First-principles data

SrSi (Pnma) by r2SCAN → elastic stiffness C44 35.4 GPa, elastic stiffness C55 32.2 GPa, elastic stiffness C66 44.7 GPa
NbRh7 (Fm-3m) by r2SCAN → elastic stiffness C11 423 GPa, elastic stiffness C12 201 GPa, elastic stiffness C44 191 GPa
Ga3In2La3O12 (Ia-3d) by r2SCAN → elastic stiffness C11 244 GPa, elastic stiffness C12 102 GPa, elastic stiffness C44 61.5 GPa
CoSbAs (P21/c) by r2SCAN → elastic stiffness C44 83.3 GPa, elastic stiffness C55 75.2 GPa, elastic stiffness C66 109 GPa, elastic stiffness C15 14.3 GPa, elastic stiffness C25 -11.7 GPa, elastic stiffness C35 -33.2 GPa
C14H42CdN4O16 (C2) by r2SCAN+rVV10 → elastic stiffness C44 6.7 GPa, elastic stiffness C55 5.1 GPa, elastic stiffness C66 13.0 GPa, elastic stiffness C15 -5.2 GPa, elastic stiffness C25 -3.5 GPa, elastic stiffness C35 -1.2 GPa
VTi2S4 (C2/m) by r2SCAN → elastic stiffness C46 11.5 GPa
FeLaGe2 (P-1) by r2SCAN → elastic stiffness C44 53.9 GPa, elastic stiffness C55 48.6 GPa, elastic stiffness C66 37.0 GPa, elastic stiffness C14 10.1 GPa, elastic stiffness C15 1.9 GPa, elastic stiffness C16 7.2 GPa
AlPdMg4 (I422) by r2SCAN → elastic stiffness C11 72.9 GPa, elastic stiffness C12 70.6 GPa, elastic stiffness C13 38.5 GPa, elastic stiffness C33 123 GPa, elastic stiffness C44 36.2 GPa, elastic stiffness C66 36.6 GPa
Mg2Mn(PO4)2 (P21/c) by r2SCAN+U → elastic stiffness C11 168 GPa, elastic stiffness C12 59.9 GPa, elastic stiffness C13 57.9 GPa, elastic stiffness C22 131 GPa, elastic stiffness C23 41.7 GPa, elastic stiffness C33 103 GPa
Bi3SrBa4O12 (Im-3m) by r2SCAN → elastic stiffness C11 224 GPa, elastic stiffness C12 54.7 GPa, elastic stiffness C44 47.1 GPa
La4NS3Cl3 (P6_3mc) by r2SCAN → elastic stiffness C11 91.7 GPa, elastic stiffness C12 50.6 GPa, elastic stiffness C13 35.6 GPa, elastic stiffness C33 112 GPa, elastic stiffness C44 18.1 GPa
Ta6PaCl18 (R-3) by r2SCAN+rVV10 → elastic stiffness C15 -4.4 GPa
PtIrSr (Imma) by r2SCAN → elastic stiffness C44 81.5 GPa, elastic stiffness C55 79.1 GPa, elastic stiffness C66 60.2 GPa
monoclinic GeP (C2/m) by r2SCAN+rVV10 → elastic stiffness C44 27.7 GPa, elastic stiffness C55 24.0 GPa, elastic stiffness C66 40.8 GPa, elastic stiffness C15 21.1 GPa, elastic stiffness C25 10.9 GPa, elastic stiffness C35 23.4 GPa
SrHfV2O8 (C2/m) by r2SCAN → elastic stiffness C46 -7.2 GPa
NbPd7Sb2 (I4/mmm) by r2SCAN → elastic stiffness C11 177 GPa, elastic stiffness C12 147 GPa, elastic stiffness C13 130 GPa, elastic stiffness C33 191 GPa, elastic stiffness C44 63.8 GPa, elastic stiffness C66 74.1 GPa
Y5Sb4Te (I4/m) by r2SCAN+rVV10 → elastic stiffness C16 20.7 GPa
AgFeLa3 (C2/m) by r2SCAN → elastic stiffness C46 -2.2 GPa
Ca2IrZn3 (R-3m) by r2SCAN → elastic stiffness C11 123 GPa, elastic stiffness C12 56.8 GPa, elastic stiffness C13 60.7 GPa, elastic stiffness C33 158 GPa, elastic stiffness C44 43.7 GPa, elastic stiffness C14 13.3 GPa
CaRu2GeC (Cmcm) by r2SCAN → elastic stiffness C11 177 GPa, elastic stiffness C12 120 GPa, elastic stiffness C13 126 GPa, elastic stiffness C22 297 GPa, elastic stiffness C23 105 GPa, elastic stiffness C33 250 GPa
ZnCr2O7 (P21) by r2SCAN (remark: elastically unstable) → elastic stiffness C44 -4.4 GPa, elastic stiffness C55 6.9 GPa, elastic stiffness C66 3.6 GPa, elastic stiffness C15 -0.8 GPa, elastic stiffness C25 -2.0 GPa, elastic stiffness C35 4.9 GPa
Ga2AuZr2 (P4/mbm) by r2SCAN → elastic stiffness C11 240 GPa, elastic stiffness C12 82.6 GPa, elastic stiffness C13 93.3 GPa, elastic stiffness C33 198 GPa, elastic stiffness C44 107 GPa, elastic stiffness C66 91.7 GPa
CaSrBa2O4 (P2/m) by r2SCAN → elastic stiffness C44 49.9 GPa, elastic stiffness C55 50.8 GPa, elastic stiffness C66 43.8 GPa, elastic stiffness C15 -3.7 GPa, elastic stiffness C25 3.2 GPa, elastic stiffness C35 -0.2 GPa
C7H7CuNO6 (C2/c) by r2SCAN+rVV10 → elastic stiffness C46 -1.1 GPa
Cr8WNb3 (P3m1) by r2SCAN → elastic stiffness C11 287 GPa, elastic stiffness C12 155 GPa, elastic stiffness C13 149 GPa, elastic stiffness C33 332 GPa, elastic stiffness C44 63.2 GPa, elastic stiffness C14 0.0 GPa
AuBaSi3 (I4mm) by r2SCAN → elastic stiffness C11 146 GPa, elastic stiffness C12 56.9 GPa, elastic stiffness C13 46.4 GPa, elastic stiffness C33 135 GPa, elastic stiffness C44 65.8 GPa, elastic stiffness C66 50.2 GPa
Zn2Ti5C3 (R-3m) by r2SCAN → elastic stiffness C11 331 GPa, elastic stiffness C12 83.9 GPa, elastic stiffness C13 60.7 GPa, elastic stiffness C33 251 GPa, elastic stiffness C44 62.4 GPa, elastic stiffness C14 0.9 GPa
CrCs3F7 (Pbam) by r2SCAN+U → elastic stiffness C11 30.2 GPa, elastic stiffness C12 23.0 GPa, elastic stiffness C13 22.4 GPa, elastic stiffness C22 30.0 GPa, elastic stiffness C23 22.1 GPa, elastic stiffness C33 43.2 GPa
Be2(BO3)(OH)·H2O (P1) by r2SCAN+rVV10 → elastic stiffness C45 -1.2 GPa, elastic stiffness C46 -1.7 GPa, elastic stiffness C56 11.2 GPa
C8H14O12Zn (P-1) by r2SCAN+rVV10 → elastic stiffness C45 4.1 GPa, elastic stiffness C46 0.6 GPa, elastic stiffness C56 -0.5 GPa
BiO4N (Aem2) by r2SCAN+rVV10 → elastic stiffness C11 44.7 GPa, elastic stiffness C12 33.2 GPa, elastic stiffness C13 22.6 GPa, elastic stiffness C22 108 GPa, elastic stiffness C23 23.4 GPa, elastic stiffness C33 86.7 GPa
Al6Au3Co (P3m1) by r2SCAN → elastic stiffness C11 205 GPa, elastic stiffness C12 107 GPa, elastic stiffness C13 76.3 GPa, elastic stiffness C33 229 GPa, elastic stiffness C44 60.1 GPa, elastic stiffness C14 16.8 GPa